{"formula": "Ti2IrPdCu2Al2", "sg": "#115", "xc": "r2SCAN meta-GGA", "perceptual lightness L*": 75, "a* (CIELAB colour)": 2, "CIE 1976 b* coordinate": 10, "chroma C*": 11}
{"formula": "La3GdO", "sg": "#221", "xc": "r2SCAN+rVV10", "perceptual lightness L*": 84, "a* (CIELAB colour)": 1, "CIE 1976 b* coordinate": 1, "chroma C*": 2}
{"formula": "Y2CuZn5", "sg": "Cmcm", "xc": "r2SCAN meta-GGA", "perceptual lightness L*": 83, "a* (CIELAB colour)": 0.00, "CIE 1976 b* coordinate": 15, "chroma C*": 15}
{"formula": "Pd4Pt2Zn", "sg": "#12", "xc": "r2SCAN meta-GGA", "perceptual lightness L*": 87, "a* (CIELAB colour)": 1, "CIE 1976 b* coordinate": 4, "chroma C*": 4}
{"formula": "CaPd3Si2", "sg": "#191", "xc": "r2SCAN meta-GGA", "perceptual lightness L*": 76, "a* (CIELAB colour)": 4, "CIE 1976 b* coordinate": 8, "chroma C*": 9}
{"formula": "TiPdAgIn", "sg": "F-43m", "xc": "r2SCAN meta-GGA", "perceptual lightness L*": 71, "a* (CIELAB colour)": -2, "CIE 1976 b* coordinate": -4, "chroma C*": 4}
{"formula": "ScRhGe", "sg": "#129", "xc": "r2SCAN meta-GGA", "perceptual lightness L*": 76, "a* (CIELAB colour)": -5, "CIE 1976 b* coordinate": 2, "chroma C*": 5}
{"formula": "Mg10Ag3Ga3", "sg": "#189", "xc": "r2SCAN meta-GGA", "perceptual lightness L*": 91, "a* (CIELAB colour)": 1, "CIE 1976 b* coordinate": -1, "chroma C*": 1}
{"formula": "ordered PtGa0.75Al0.25", "sg": "#146", "xc": "r2SCAN meta-GGA", "perceptual lightness L*": 76, "a* (CIELAB colour)": -3, "CIE 1976 b* coordinate": -2, "chroma C*": 4}
{"formula": "FeNiIr2", "sg": "#139", "xc": "r2SCAN meta-GGA", "perceptual lightness L*": 88, "a* (CIELAB colour)": -1, "CIE 1976 b* coordinate": 1, "chroma C*": 1}
{"formula": "La2Pd4AgGa3", "sg": "#115", "xc": "r2SCAN meta-GGA", "perceptual lightness L*": 77, "a* (CIELAB colour)": 2, "CIE 1976 b* coordinate": 5, "chroma C*": 6}
{"formula": "Ta6Rh5Pt", "sg": "#71", "xc": "r2SCAN meta-GGA", "perceptual lightness L*": 81, "a* (CIELAB colour)": -4, "CIE 1976 b* coordinate": 1, "chroma C*": 4}